DFT-HSE06 gives Sb substituting for Sn (site 4 of 4) in Au2InSn3 (P-6m2) (1 in 18) a D(E) averaged from about 0.4 eV below to about 0.4 eV above E_F of 0.390 states/eV per atom.

DFT (LDA) gives Y3PdAg2 (P-3m1) a D(E) averaged from about 0.4 eV below to about 0.4 eV above E_F of 0.742 states/eV per atom.

DFT-PBEsol predicts that the (110) surface of Rh2AgSi (P4/mmm) (8.1 Å film) has a surface energy γ of 1.86 J/m^2.

DFT-PBEsol gives Co3Pt2Al (P4/mmm) a v_t (polycrystal) of 2.853 km s⁻¹ and a Debye temperature derived from elastic moduli of 410.2 K.

r2SCAN-L gives the neutral In vacancy (VIn) (site 3 of 4) in In4Ga2AlAs7 (R3m) (56-atom supercell, referenced to the pure elements) (remark: doubtful: it includes the strain energy of another functional's geometry) a formation enthalpy of 2.89 eV.

DFT-HSE06 predicts that the Sc2SbSe(0 0 1) surface (Pnma) (film 13.4 angstroms in thickness) has a D(E) averaged from about 0.2 eV below to about 0.2 eV above E_F of 0.721 states/eV per atom.

HSE03 predicts that the FeCo3Ge(0 1 0) surface (Cmcm) (film 14.1 angstroms in thickness) has a D(E) averaged from about 0.2 eV below to about 0.2 eV above E_F of 0.275 states/eV per atom, a spin polarisation in the vicinity of the Fermi level of 1.75 % and a largest local magnetic moment (spin contribution) of 3.198 Bohr magnetons.

DFT-HSE06 predicts that the neutral Cu vacancy (VCu) (next to 3 Sb) in Ca2Cu2AsSb (P-6m2) (supercell size: 24 atoms) (remark: doubtful: the average over energy may be far from the value at the Fermi level itself, and can even change the other way) has a D(E) averaged from about 0.4 eV below to about 0.4 eV above E_F of 0.100 states/eV per atom.

SCAN+rVV10 predicts that a Cd-on-Sb substitution (CdSb) in Ti10Al3Sb3 (P-62m) (site fraction 1/6) (remark: doubtful: it includes the strain energy of another functional's geometry) has a substitutional energy of 2.03 eV.

DFT (LDA) gives the NbCo(0 0 1) surface (Pnma) (film 10.0 angstroms in thickness) a D(E) averaged from about 0.2 eV below to about 0.2 eV above E_F of 0.863 states/eV per atom.

DFT-HSE06 predicts that the Cr3CAs(1 1 0) surface (Cmcm) (film 5.6 angstroms in thickness) (remark: not the ground state; doubtful: it includes the strain energy of another functional's geometry) has a surface energy γ of 1.30 J/m^2.

DFT (LDA) predicts that the neutral Ge vacancy (VGe) in CaRhGeSi2 (I4mm) (25-atom supercell, referenced to the pure elements) (remark: doubtful: it includes the strain energy of another functional's geometry) has a formation enthalpy of 2.15 eV.

DFT-r2SCAN predicts that a neutral Au-on-Ni antisite defect (AuNi) in RhNiAuIn (F-43m) (32-atom supercell, referenced to the pure elements) has a formation enthalpy of 0.11 eV.

SevenNet-0 (machine-learned potential) gives the (11-20) surface of CsCoF3 (P63/mmc) (6.2 Å film) a surface energy γ of 0.21 J/m^2.

PBEsol+D3 gives the CsO3Br(11-20) surface (R3m) (film 12.9 angstroms in thickness) (remark: doubtful: it includes the strain energy of another functional's geometry) a surface energy γ of 0.36 J/m^2.

r2SCAN+SOC predicts that the neutral Si vacancy (VSi) in CaPdAlSi2 (I-4m2) (45-atom supercell, referenced to the pure elements) (remark: doubtful: it includes the strain energy of another functional's geometry) has a formation enthalpy of 1.26 eV.